Computed values

Compound; Symmetry; System; Theory; Remark; Formation energy [eV]
Mo₄SeTe₇; No. 6; neutral missing Te atom (site 7 of 7), 24-site supercell, all Δμ = 0 relative to the elemental phases; GGA-PBEsol; doubtful: it includes the strain energy of another functional's geometry; 3.12
Mo₄STe₇; No. 156; neutral Te self-interstitial, 36-site supercell, all Δμ = 0 relative to the elemental phases; SevenNet-l3i5 (machine-learned potential); doubtful: it includes the strain energy of another functional's geometry; 1.84
TiVI₆; No. 162; neutral C interstitial defect, 24-site supercell, all Δμ = 0 relative to the elemental phases; PBE+D3(BJ); -; 3.02
rutile SnO₂; No. 136; neutral Li interstitial defect, tin-rich, 24 atoms/cell; GGA-PBEsol; -; -0.92
HgZnSSe; No. 160; neutral missing Se atom, 28-site supercell, all Δμ = 0 relative to the elemental phases; SevenNet-0 (machine-learned potential); -; 2.04
W₂MoCrN₄; No. 164; neutral missing W atom, 32-site supercell, all Δμ = 0 relative to the elemental phases; DFT-LDA; doubtful: it includes the strain energy of another functional's geometry; 1.89
InScO₃; No. 155; neutral Sc-on-In antisite defect, 40-site supercell, all Δμ = 0 relative to the elemental phases; r2SCAN meta-GGA; doubtful: it includes the strain energy of another functional's geometry; -4.98
TiSiO₄; No. 65; neutral Ti-on-Si antisite defect, 24-atom supercell, -2% in-plane biaxial strain, (001)-oriented in the ordered crystal's frame, pure-element reservoirs; PET-OMat-S+D3(BJ) (machine-learned potential); -; -0.69
tetragonal SrTiO₃; -; neutral missing O atom (6-fold site), 40-site supercell, all Δμ = 0 relative to the elemental phases; GGA-PBEsol; -; 5.32
w-BN; -; neutral missing B atom, nitrogen-rich, 48 atoms/cell; GGA-PBEsol; doubtful: it includes the strain energy of another functional's geometry; 5.41
ZrN; No. 194; neutral missing Zr atom, nitrogen-rich, 36 atoms/cell; GGA-PBEsol; -; 0.82
HfTiN₂; No. 187; neutral B interstitial defect, 36-site supercell, all Δμ = 0 relative to the elemental phases; DFT-LDA; doubtful: it includes the strain energy of another functional's geometry; 4.20
In₄GaP₂As₃; No. 8; neutral missing As atom (site 2 of 3), 30-site supercell, all Δμ = 0 relative to the elemental phases; PET-OMat-S+D3(BJ) (machine-learned potential); -; 2.68
MgRuSn₄; No. 140; neutral Ru-on-Mg antisite defect, 24-site supercell, all Δμ = 0 relative to the elemental phases; GGA-PBEsol; -; 1.11
Zn₃GeO₄; No. 160; neutral Li interstitial defect, 32-site supercell, all Δμ = 0 relative to the elemental phases; PET-OMat-S (machine-learned potential); doubtful: it includes the strain energy of another functional's geometry; -2.22
InGa₂As₃; No. 8; neutral missing In atom, 30-site supercell, all Δμ = 0 relative to the elemental phases; PET-MAD-S 1.6 (machine-learned potential); -; 3.49
beta-tin Si; -; neutral H interstitial defect, 32-site supercell, all Δμ = 0 relative to the elemental phases; r2SCAN meta-GGA; doubtful: it includes the strain energy of another functional's geometry; 0.85
GaAlP2; P-4m2; neutral P-on-Al antisite, 32-atom cell, from the pure elements; GGA-PBE; doubtful: it includes the strain energy of another functional's geometry; 3.20
Au₅Sn; No. 155; neutral missing Au atom (next to 9 Au and 3 Sn), gold-rich, 24 atoms/cell; GGA-PBEsol; -; 0.33
PdSeS; No. 14; neutral missing S atom, 24-site supercell, all Δμ = 0 relative to the elemental phases; rev-vdW-DF2; -; 2.12
Ga₂CS; No. 8; neutral Ga self-interstitial, 32-atom supercell, +3.6% in-plane biaxial strain, (101̄0)-oriented in the ordered crystal's frame, pure-element reservoirs; PET-OMat-S+D3(BJ) (machine-learned potential); -; 2.20
Ge₇Si; No. 156; neutral Si-on-Ge antisite defect (site 5 of 7), germanium-rich, 32 atoms/cell; r2SCAN meta-GGA; doubtful: it includes the strain energy of another functional's geometry; -0.16
CuAu-ordered InGaSb₂; -; neutral Sb-on-In antisite defect, 32-site supercell, all Δμ = 0 relative to the elemental phases; GGA-PBE; -; 1.34
TaMoS₂Se₂; No. 187; neutral Se-on-Mo antisite defect, 24-site supercell, all Δμ = 0 relative to the elemental phases; PET-MAD-S 1.6 (machine-learned potential); doubtful: it includes the strain energy of another functional's geometry; 5.45